DFT results

At the LDA level, calcium-doped ZnS, rocksalt phase, doping level 25% of cation sites (no applied stress, one SQS realization with cell contents Zn₃₆Ca₁₂S₄₈) (remark: not checked against measurements) shows an a-axis lattice parameter of 5.214 Å.
According to LDA, ZnO in the NaCl (B1) structure with 12.5% aluminum on the metal sites and compensating metal vacancies on 6.25% of them (no applied stress, one SQS realization with cell contents Zn₃₉Al₆O₄₈) has an a-axis lattice parameter of 4.178 Å.
According to LDA, zinc blende Al0.75Sc0.25N with Ca on 4.17% of the cation sites and Hf on 4.17% of the cation sites (stress-free, one quasi-random Al32Sc12Hf2Ca2N48 cell) (remark: not checked against measurements) has an a-axis lattice parameter of 4.513 Å.
According to r²SCAN, iron-doped zinc blende AlN, 4.17 at.% on the cation sublattice (no applied stress, one SQS realization with cell contents Al₄₆Fe₂N₄₈) (remark: not checked against measurements) has an a-axis lattice parameter of 4.377 Å.
At the LDA level, polar orthorhombic (Pca21) Hf0.75Zr0.25O2 with Si on 3.12% of the cation sites (stress-free, one quasi-random Hf23Zr8SiO64 cell) (remark: not checked against measurements) shows an a-axis lattice parameter of 5.199 Å, a unit-cell parameter b of 4.972 Å and a lattice constant c of 4.994 Å.
According to PBEsol, Mg-Ge co-doped h-BN-like AlN (25% Mg, 25% Ge of cation sites), constrained to be planar (no applied stress, one SQS realization with cell contents Al₂₄Mg₁₂Ge₁₂N₄₈) (remark: not checked against measurements) has an a-axis lattice parameter of 3.367 Å and a lattice constant c of 4.274 Å.
According to PBEsol, calcium-doped zinc blende ZnO, 41.7 at.% on the cation sublattice (no applied stress, one SQS realization with cell contents Zn₂₈Ca₂₀O₄₈) (remark: not checked against measurements) has an a-axis lattice parameter of 4.787 Å.
At the r2SCAN+rVV10 level, polar orthorhombic (Pca21) HfO2 with Y on 9.38% of the cation sites and V on 9.38% of the cation sites (stress-free, one quasi-random Hf26Y3V3O64 cell) (remark: not checked against measurements) shows an a-axis lattice parameter of 5.301 Å, a unit-cell parameter b of 5.017 Å and a lattice constant c of 5.068 Å.
At the PBEsol level, a perovskite cell of 8 SrTiO₃ units with 1 of its strontium atoms replaced by lead (stress-free, space group R3, pseudocubic axes a ≤ b ≤ c) (remark: not checked against measurements) shows a cell length a of 3.899 Å, a b lattice parameter of 3.899 Å, a lattice parameter c of 3.899 Å, a cell volume divided by the number of formula units of 59.27 Å^3 and a mean metal–anion–metal bridging angle between octahedra of 170.0 deg.
According to PBEsol, rock salt GaN with Ca on 25% of the cation sites and Ge on 25% of the cation sites (stress-free, one quasi-random Ga24Ca12Ge12N48 cell) (remark: not checked against measurements) has an a-axis lattice parameter of 4.449 Å.
At the r2SCAN+rVV10 level, B3 (zinc blende) AlN with 4.17% of the anion sites substituted by As (fully relaxed Al₄₈N₄₆As₂ supercell) (remark: not checked against measurements) shows an a-axis lattice parameter of 4.416 Å.
According to LDA, anatase TiO₂:La,P (1 La and 1 P at Ti sites, 16-formula-unit cell) (most stable arrangement identified, P1 cell fully relaxed at 0 GPa, ideal anatase axis convention with a ≤ b) (remark: not checked against measurements) has a cell length a of 3.707 Å, a b lattice parameter of 3.820 Å, a lattice parameter c of 9.737 Å, a cell volume divided by the number of formula units of 34.47 Å^3 and a maximum absolute deviation of the lattice angles α, β, γ from 90° of 0.2 deg.
According to r²SCAN, Ca-Hf co-doped h-BN-like AlN (8.33% Ca, 8.33% Hf of cation sites), constrained to be planar (+2% biaxial strain relative to the wurtzite phase's (0001) plane, one Al₄₀Ca₄Hf₄N₄₈ SQS cell) (remark: not checked against measurements) has an a-axis lattice parameter of 3.271 Å and a lattice constant c of 4.450 Å.
According to r2SCAN+rVV10, Y-doped layered hexagonal AlN (33.3% of cation sites, layers held flat) (+2% biaxial strain relative to the wurtzite phase's (0001) plane, one Al₃₂Y₁₆N₄₈ SQS cell) (remark: not checked against measurements) has an a-axis lattice parameter of 3.413 Å and a lattice constant c of 4.739 Å.
At the PBEsol level, rock-salt ZnO with 4.17% of the cations replaced by Na and 2.08% of the O atoms removed for charge neutrality (no applied stress, one SQS realization with cell contents Zn₄₆Na₂O₄₇) (remark: not checked against measurements) shows an a-axis lattice parameter of 4.275 Å.
According to r2SCAN+rVV10, Mg-Ti co-doped h-BN-like Al₀.₇₅Sc₀.₂₅N (8.33% Mg, 8.33% Ti of cation sites), constrained to be planar (no applied stress, one SQS realization with cell contents Al₂₈Sc₁₂Ti₄Mg₄N₄₈) (remark: not checked against measurements) has an a-axis lattice parameter of 3.430 Å and a lattice constant c of 4.280 Å.
At the r²SCAN level, wurtzite GaN alloyed with Mg and Sn at 16.7% and 16.7% of the cation sites, respectively (no applied stress, one SQS realization with cell contents Ga₃₂Mg₈Sn₈N₄₈) (remark: not checked against measurements) shows an a-axis lattice parameter of 3.267 Å and a lattice constant c of 5.283 Å.
According to HSE06, Al,H-codoped polar orthorhombic HfO₂ (Pca2₁) with Al on 6.25% of cation sites and H on 3.12% of anion sites (no applied stress, one SQS realization with cell contents Hf₃₀Al₂O₆₂H₂) (remark: not checked against measurements) has an a-axis lattice parameter of 5.247 Å, a unit-cell parameter b of 5.005 Å and a lattice constant c of 5.025 Å.
According to r²SCAN, Ca-doped polar orthorhombic ZrO₂ (Pca2₁) with Ca on 6.25% of cation sites and charge-compensating vacancies on 3.12% of O sites ((111) film, εxx = εyy = 0%, single SQS cell (Zr₃₀Ca₂O₆₂)) (remark: not checked against measurements; the polar phase is strongly distorted) has an a-axis lattice parameter of 5.235 Å, a unit-cell parameter b of 5.106 Å and a lattice constant c of 5.159 Å.
According to LDA, zinc blende GaN co-doped with 4.17% Mg and 4.17% Ge on the cation sites (no applied stress, one SQS realization with cell contents Ga₄₄Mg₂Ge₂N₄₈) (remark: not checked against measurements) has an a-axis lattice parameter of 4.463 Å.
At the r²SCAN level, zinc blende AlN co-doped with 12.5% Mg and 12.5% Ge on the cation sites (no applied stress, one SQS realization with cell contents Al₃₆Mg₆Ge₆N₄₈) (remark: not checked against measurements) shows an a-axis lattice parameter of 4.415 Å.
At the LDA level, layered hexagonal (held flat) GaN with In on 8.33% of the cation sites (clamped to the wurtzite phase's (0001) plane at 0% biaxial strain, one quasi-random Ga44In4N48 cell) (remark: not checked against measurements) shows an a-axis lattice parameter of 3.182 Å and a lattice constant c of 5.087 Å.
According to r²SCAN, Al-doped polar orthorhombic ZrO₂ (Pca2₁) with Al on 12.5% of cation sites and charge-compensating vacancies on 3.12% of O sites ((111) film, εxx = εyy = +2%, single SQS cell (Zr₂₈Al₄O₆₂)) (remark: not checked against measurements; the polar phase is strongly distorted) has an a-axis lattice parameter of 5.281 Å, a unit-cell parameter b of 5.066 Å and a lattice constant c of 5.115 Å.
According to r²SCAN, Al₀.₆₇Sc₀.₃₃N in the sodium chloride structure with Si occupying 2.08% of the cation positions and C occupying 2.08% of the anion positions (no applied stress, one SQS realization with cell contents Al₃₁Sc₁₆SiCN₄₇) (remark: not checked against measurements) has an a-axis lattice parameter of 4.221 Å.
According to PBEsol, AlN in the sodium chloride structure with Si occupying 8.33% of the cation positions and C occupying 8.33% of the anion positions (no applied stress, one SQS realization with cell contents Al₄₄Si₄C₄N₄₄) (remark: not checked against measurements) has an a-axis lattice parameter of 4.049 Å.
At the r2SCAN+rVV10 level, zinc-blende AlN doped with 12.5% Ca on the cation sublattice and compensated by 4.17% vacancies on the N sublattice (no applied stress, one SQS realization with cell contents Al₄₂Ca₆N₄₆) (remark: not checked against measurements) shows an a-axis lattice parameter of 4.466 Å.
At the r2SCAN+rVV10 level, rutile-type TiO₂ with 4 substitutional P and 1 vacancy, both on the Ti sublattice, per 16 formula units (energetically most favorable arrangement found, stress-free (P1), referred to the ideal rutile cell with a ≤ b) (remark: not checked against measurements; the rutile cell can't hold a distortion that may lower it) shows a cell length a of 4.680 Å, a b lattice parameter of 4.908 Å, a lattice parameter c of 2.886 Å, a cell volume divided by the number of formula units of 32.95 Å^3 and a maximum absolute deviation of the lattice angles α, β, γ from 90° of 5.6 deg.
According to LDA, zinc blende AlN co-doped with 4.17% Be and 4.17% Sn on the cation sites (no applied stress, one SQS realization with cell contents Al₄₄Be₂Sn₂N₄₈) (remark: not checked against measurements) has an a-axis lattice parameter of 4.351 Å.
According to r2SCAN+rVV10, perovskite (SrTiO₃)_8 containing 6 Sr-site Nd and 6 Ti-site Al (one quasi-random cell, stress-free, space group Amm2, pseudocubic axes a ≤ b ≤ c) (remark: not checked against measurements) has a cell length a of 3.773 Å, a b lattice parameter of 3.791 Å, a lattice parameter c of 3.791 Å, a cell volume divided by the number of formula units of 54.22 Å^3, a mean metal–anion–metal bridging angle between octahedra of 165.3 deg and a maximum absolute deviation of the lattice angles α, β, γ from 90° of 0.4 deg.
According to r2SCAN+rVV10, Be-Ge co-doped h-BN-like GaN (25% Be, 25% Ge of cation sites), constrained to be planar (no applied stress, one SQS realization with cell contents Ga₂₄Be₁₂Ge₁₂N₄₈) (remark: not checked against measurements) has an a-axis lattice parameter of 3.157 Å and a lattice constant c of 4.814 Å.
At the PBEsol level, IrAl3 (space group P63/mmc) (Na3As-type structure) shows an a-axis length of 4.269 Å and a lattice parameter c of 7.735 Å. When it is measured, c = 7.756 Å (Na3As type).